Computed values

GGA-PBEsol run on tetragonal LiAlTiSe4 (I-4) finished: enthalpy of formation = -0.92 eV atom⁻¹
RPA@r2SCAN run on orthorhombic Ti5Pb (Cmmm) finished: enthalpy of formation = -0.08 eV atom⁻¹